r²SCAN gives Mg12Pr (space group I4/mmm, tetragonal) a CIELAB lightness L* of 91, a CIELAB a* (+ red, − green) of 1, a colour coordinate b* of -2 and a CIELAB chroma C* of 2.